rubidium potassium lead fluoride RbKPb2F6 (Amm2); r2SCAN; closest Pb–F contact distance: 2.24 Å; closest K–F contact distance: 2.62 Å; closest Rb–F contact distance: 2.82 Å
MgCoGa intermetallic (Pmmm); r2SCAN; closest Co–Ga contact distance: 2.40 Å; closest Mg–Co contact distance: 2.66 Å
niobium germanide Nb8Ge (Fmmm); r2SCAN; NN Nb–Nb separation: 2.80 Å; closest Nb–Ge contact distance: 2.82 Å
Ti4Co2Ga5 intermetallic (P2/m); r2SCAN; closest Ti–Co contact distance: 2.43 Å; closest Co–Ga contact distance: 2.49 Å; NN Ga–Ga separation: 2.61 Å
Zr2Zn7 intermetallic (R-3m); r2SCAN; NN Zn–Zn separation: 2.51 Å; closest Zr–Zn contact distance: 2.96 Å
barium mercury tin selenide BaHgSnSe4 (Ama2); r2SCAN+rVV10; closest Sn–Se contact distance: 2.49 Å; closest Hg–Se contact distance: 2.56 Å; closest Ba–Se contact distance: 3.33 Å
La12Cu5Sn (Immm); r2SCAN; NN Cu–Cu separation: 2.60 Å; closest La–Cu contact distance: 2.97 Å; closest La–Sn contact distance: 3.48 Å
terbium gallium oxide Tb3GaO6 (Cmc21); r2SCAN; closest Ga–O contact distance: 1.84 Å; closest Tb–O contact distance: 2.21 Å
LaPtAl11 intermetallic (C2/m); r2SCAN; NN Al–Al separation: 2.60 Å; closest Pt–Al contact distance: 2.60 Å; closest La–Al contact distance: 3.32 Å
Ni4P3S5 (R3); r2SCAN; NN S–S separation: 2.07 Å; closest P–S contact distance: 2.13 Å; closest Ni–P contact distance: 2.29 Å
Rb14Ba2O9 (P-3); r2SCAN+rVV10; closest Ba–O contact distance: 2.55 Å; closest Rb–O contact distance: 2.81 Å
copper titanium nitride CuTi6N4 (Cmcm); r2SCAN; closest Ti–N contact distance: 2.02 Å; closest Cu–Ti contact distance: 2.48 Å
Sr6MgAl2 intermetallic (Immm); r2SCAN; NN Al–Al separation: 2.62 Å; closest Sr–Al contact distance: 3.40 Å; closest Sr–Mg contact distance: 3.69 Å
SrCdSbBr (R-3m); r2SCAN+rVV10; closest Cd–Sb contact distance: 2.89 Å; closest Sr–Br contact distance: 3.06 Å
cesium niobium fluoride Cs3NbF7 (Cm); r2SCAN; closest Nb–F contact distance: 2.04 Å; closest Cs–F contact distance: 2.89 Å
cesium cadmium oxide Cs2Cd2O3 (P21/c); r2SCAN; closest Cd–O contact distance: 2.18 Å; closest Cs–O contact distance: 2.88 Å
Ca2Au3Bi intermetallic (Pmm2); r2SCAN; NN Au–Au separation: 2.72 Å; closest Au–Bi contact distance: 2.84 Å; closest Ca–Au contact distance: 3.14 Å
GaPoCl (Pnnm); r2SCAN+rVV10; closest Ga–Cl contact distance: 2.22 Å; closest Ga–Po contact distance: 2.72 Å
potassium nickel palladium oxide K3NiPd3O8 (C2/m); r2SCAN+U; closest Pd–O contact distance: 2.02 Å; closest Ni–O contact distance: 2.08 Å; closest K–O contact distance: 2.55 Å
Cs2PoS2 (Cmc21); r2SCAN+rVV10; closest Po–S contact distance: 2.56 Å; closest Cs–S contact distance: 3.47 Å
Ca3Zn9Si2 (Immm); r2SCAN; closest Zn–Si contact distance: 2.51 Å; NN Zn–Zn separation: 2.57 Å; closest Ca–Zn contact distance: 3.04 Å
cesium lithium uranium selenide CsLiUSe3 (Cmcm); r2SCAN+rVV10; closest Li–Se contact distance: 2.53 Å; closest U–Se contact distance: 2.85 Å; closest Cs–Se contact distance: 3.62 Å
SrAg2TeO6 (P21/c); r2SCAN; closest Te–O contact distance: 1.89 Å; closest Ag–O contact distance: 2.21 Å; closest Sr–O contact distance: 2.37 Å
potassium cerium copper phosphide KCeCu2P2 (P-3m1); r2SCAN; closest Cu–P contact distance: 2.34 Å; closest Ce–P contact distance: 3.01 Å; closest K–Cu contact distance: 3.39 Å
Ca3Y3ScS8 (R-3m); r2SCAN; closest Sc–S contact distance: 2.64 Å; closest Y–S contact distance: 2.75 Å; closest Ca–S contact distance: 2.80 Å
ThPa2Fe intermetallic (Cmcm); r2SCAN; closest Pa–Fe contact distance: 2.55 Å; closest Th–Fe contact distance: 3.06 Å
sodium copper sulfide Na2Cu2S3 (C2/m); r2SCAN; NN S–S separation: 2.15 Å; closest Cu–S contact distance: 2.29 Å; closest Na–S contact distance: 2.77 Å
Fr3Am(PO4)2 (P-3m1); r2SCAN; closest P–O contact distance: 1.52 Å; closest Am–O contact distance: 2.36 Å; closest Fr–O contact distance: 3.04 Å
Nb5Ge2As (I4/mcm); r2SCAN; NN Ge–Ge separation: 2.55 Å; closest Nb–Ge contact distance: 2.60 Å; closest Nb–As contact distance: 2.76 Å
LaEuGe2O7 (C2); r2SCAN; closest Ge–O contact distance: 1.74 Å; closest Eu–O contact distance: 2.30 Å; closest La–O contact distance: 2.38 Å
C12H10Br2O6 (P21/c); r2SCAN+rVV10; closest C–H contact distance: 1.09 Å; closest C–O contact distance: 1.21 Å; NN C–C separation: 1.34 Å; closest C–Br contact distance: 1.87 Å
GeSi (P-6m2); r2SCAN; NN Si–Si separation: 2.37 Å; closest Ge–Si contact distance: 2.40 Å